Calculated properties

- CuAcRbO₃ (space group C2/m, #12): hybrid DFT (HSE06) largest absolute integrated magnetization in any Cu atomic sphere 0.63 Bohr magnetons
- CoCsIO₆ (space group P312, #149): hybrid DFT (HSE06) largest absolute integrated magnetization in any Co atomic sphere 0.90 Bohr magnetons
- CsPb2VBr8 (space group P-1): hybrid DFT (HSE06) largest absolute integrated magnetization in any V atomic sphere 1.83 Bohr magnetons
- VTlFr₂F₆ (space group R-3m, #166): hybrid DFT (HSE06) largest absolute integrated magnetization in any V atomic sphere 1.56 Bohr magnetons
- ZnCrSi4O10 (space group P4/ncc): hybrid DFT (HSE06) largest absolute integrated magnetization in any Cr atomic sphere 3.12 Bohr magnetons
- Cr₃O₆H (space group Cm, #8): hybrid DFT (HSE06) largest absolute integrated magnetization in any Cr atomic sphere 2.16 Bohr magnetons, largest absolute integrated magnetization in any O atomic sphere 0.27 Bohr magnetons
- PdNiTlF₅ (space group Imma, #74): hybrid DFT (HSE06) largest absolute integrated magnetization in any Ni atomic sphere 1.75 Bohr magnetons
- CuAsF₅ (space group C2/c, #15): hybrid DFT (HSE06) largest absolute integrated magnetization in any Cu atomic sphere 0.81 Bohr magnetons
- Ce₃LiK₄Se₈ (space group R-3m, #166): hybrid DFT (HSE06) largest absolute integrated magnetization in any Ce atomic sphere 0.99 Bohr magnetons
- HfAuF₆ (space group I4/mmm, #139): hybrid DFT (HSE06) largest absolute integrated magnetization in any Au atomic sphere 0.64 Bohr magnetons
- ZnAlMoO4 (space group Cmcm): hybrid DFT (HSE06) largest absolute integrated magnetization in any Mo atomic sphere 1.70 Bohr magnetons
- CoLa₂CaO₆ (space group P2₁/c, #14): hybrid DFT (HSE06) largest absolute integrated magnetization in any Co atomic sphere 1.02 Bohr magnetons